We ran r2SCAN+rVV10 on C7H12O2 (P21) and found that its effective electron mass in the b direction is 3.9 m₀ and its effective mass of electrons along the crystallographic a axis is 14 m₀.
When YPSe2S2 (P-1) is calculated with r2SCAN+rVV10, the m_e* at 9° from b is 0.48 m₀, the electron mass in a direction 14° away from the perpendicular to the b–c plane is 0.81 m₀ and the electron effective mass m_e* at 13° from the (001) normal is 7.0 m₀.
When Sr₂GeI₆ (R-3m) is calculated with r2SCAN+rVV10, the electron mass m* in the basal (ab) plane is 0.28 m₀.
When RaEuZr₂O₆ (P4/mmm) is calculated with r2SCAN, the electron mass m* in the basal (ab) plane is 0.44 m₀ and the electron effective mass m_e* along the c direction is 0.95 m₀.
When Y₂P₄O₁₃ (C222₁) is calculated with r2SCAN, the electron effective mass m_e* along the c direction is 0.55 m₀, the effective mass of electrons along the crystallographic a axis is 0.58 m₀ and the effective electron mass in the b direction is 0.60 m₀.
We ran r2SCAN+U on BaNi(PO4)2 (C2/m) and found that its effective electron mass in the b direction is 1.2 m₀, its electron effective mass m_e* at 6° to [10−1] is 3.0 m₀ and its electron effective mass m_e* at 7° to [101] is 22 m₀.
When Ag₃PSe₄ (Pmn2₁) is calculated with r2SCAN, the effective mass of electrons along the crystallographic a axis is 0.17 m₀, the effective electron mass in the b direction is 0.20 m₀ and the electron effective mass m_e* along the c direction is 0.23 m₀.
When C16H16BFeP (P-1) is calculated with r2SCAN+rVV10, the electron effective mass m_e* at 10° to [11−1] is 10 m₀, the electron effective mass m_e* at 12° to [111] is 20 m₀ and the electron effective mass m_e* at 3° to [1−10] is 30 m₀.
When KTlPaBr6 (P-31c) is calculated with r2SCAN+rVV10, the electron mass m* in the basal (ab) plane is 16 m₀ and the electron effective mass m_e* along the c direction is 24 m₀.
When TlCdGaF₆ (Imma) is calculated with r2SCAN, the effective mass of electrons along the crystallographic a axis is 0.78 m₀, the effective electron mass in the b direction is 0.95 m₀ and the electron effective mass m_e* along the c direction is 1.8 m₀.
When Ag₂CuF₄ (C2/m) is calculated with r2SCAN, the electron effective mass m_e* at 31° from the (001) normal is 0.40 m₀, the electron effective mass m_e* at 10° to [10−1] is 0.48 m₀ and the effective electron mass in the b direction is 0.69 m₀.
We ran r2SCAN on LiVN2 (Pna21) and found that its electron effective mass m_e* along the c direction is 0.74 m₀, its effective mass of electrons along the crystallographic a axis is 2.3 m₀ and its effective electron mass in the b direction is 2.8 m₀.
When KNiPS₄ (P4₂/mnm) is calculated with r2SCAN+rVV10, the electron mass m* in the basal (ab) plane is 0.79 m₀ and the electron effective mass m_e* along the c direction is 4.1 m₀.
We ran r2SCAN+rVV10 on C7H4AsF7N4S3 (P-1) and found that its electron effective mass m_e* at 5° from a is 1.8 m₀ and its electron effective mass at 6° from the normal to the ac plane is 14 m₀.
When KCaSbI₆ (P312) is calculated with r2SCAN+rVV10, the electron mass m* in the basal (ab) plane is 1.5 m₀ and the electron effective mass m_e* along the c direction is 0.77 m₀.
We ran r2SCAN on RbNaTeO₄ (P6₃) and found that its electron mass m* in the basal (ab) plane is 0.62 m₀ and its electron effective mass m_e* along the c direction is 0.69 m₀.
We ran r2SCAN+rVV10 on RbTlIn₂Br₄ (P2/m) and found that its conduction-band effective mass along the [101] axis is 0.28 m₀, its effective electron mass in the b direction is 0.28 m₀ and its conduction-band effective mass along the [10−1] axis is 1.0 m₀.
When Zn2GeSe4 (I-4) is calculated with r2SCAN, the electron mass m* in the basal (ab) plane is 0.18 m₀ and the electron effective mass m_e* along the c direction is 0.21 m₀.
We ran r2SCAN on Cs₃MnH₅ (I4/mcm) and found that its electron mass m* in the basal (ab) plane is 5.8 m₀ and its electron effective mass m_e* along the c direction is 6.2 m₀.
We ran r2SCAN+U+rVV10 on BaMnCl₄ (I4₁/amd) and found that its electron mass m* in the basal (ab) plane is 3.4 m₀ and its electron effective mass m_e* along the c direction is 2.1 m₀.
When NaAgZn₂Cl₆ (C2/c) is calculated with r2SCAN+rVV10, the electron mass in a direction 12° away from the perpendicular to the b–c plane is 0.37 m₀, the effective electron mass in the b direction is 0.40 m₀ and the electron effective mass at 12° from the c axis is 0.41 m₀.
We ran r2SCAN on tetragonal Al₂S₃ and found that its electron mass m* in the basal (ab) plane is 0.34 m₀ and its electron effective mass m_e* along the c direction is 0.63 m₀.
We ran r2SCAN+rVV10 on Rb₆SnCl₈ (R-3) and found that its electron mass m* in the basal (ab) plane is 2.4 m₀ and its electron effective mass m_e* along the c direction is 4.0 m₀.
When CaIn₂Te₄ (I422) is calculated with r2SCAN+rVV10, the electron mass m* in the basal (ab) plane is 0.25 m₀ and the electron effective mass m_e* along the c direction is 0.23 m₀.
When AlNbO₄ (C2/m) is calculated with r2SCAN, the effective electron mass in the b direction is 0.97 m₀ and the effective mass of electrons along the crystallographic a axis is 3.9 m₀.
We ran r2SCAN+rVV10 on C11H13NO3 (P21) and found that its electron effective mass m* parallel to the reciprocal axis a* is 6.3 m₀ and its effective electron mass in the b direction is 38 m₀.
We ran r2SCAN on ScNbRh₂Bi₂ (Pmn2₁) and found that its electron effective mass m_e* along the c direction is 0.47 m₀, its effective mass of electrons along the crystallographic a axis is 1.1 m₀ and its effective electron mass in the b direction is 1.8 m₀.
We ran r2SCAN+rVV10 on C₁₆H₁₃NO₄S (P-1) and found that its electron effective mass at 9° from the normal to the ac plane is 1.7 m₀ and its electron effective mass m_e* at 6° from a is 6.0 m₀.
We ran r2SCAN+U on Mn₂FeReO₆ (P2₁/c) and found that its electron effective mass m_e* at 5° from a is 1.8 m₀, its effective electron mass in the b direction is 3.1 m₀ and its electron effective mass m_e* at 5° from the (001) normal is 3.4 m₀.
We ran r2SCAN+rVV10 on IrH₂Cl₆ (C2/c) and found that its effective electron mass in the b direction is 13 m₀, its electron effective mass m_e* at 5° from a is 14 m₀ and its electron effective mass m_e* at 5° from the (001) normal is 33 m₀.
When C₃H₆NNaO₄ (P2₁/c) is calculated with r2SCAN+rVV10, the effective electron mass in the b direction is 5.0 m₀, the electron effective mass m_e* at 28° from the (001) normal is 10 m₀ and the electron effective mass m_e* at 28° from a is 15 m₀.
When C2O2Cl2 (Pbca) is calculated with r2SCAN+rVV10, the effective mass of electrons along the crystallographic a axis is 2.5 m₀, the effective electron mass in the b direction is 7.0 m₀ and the electron effective mass m_e* along the c direction is 7.0 m₀.